Calculations on O$_{4}$RbRu (space group I4$_{1}$/a) with r2SCAN yield an avg. spin mag. moment per Ru (own + induced) of 0.96 μB.

With r2SCAN+rVV10, we obtain for C14H12INTe (space group P-1) a V$_{zz}$ at the N nucleus of -2.92 ×10²¹ V/m², a nitrogen electric field gradient (EFG) asymmetry parameter of 0.74, an absolute value of eQV_zz/h at the nitrogen nucleus of 1.44 MHz, a highest NQR transition frequency for N of 1.35 MHz, a V$_{zz}$ at the Te nucleus of -94.2 ×10²¹ V/m² and a tellurium electric field gradient (EFG) asymmetry parameter of 0.88.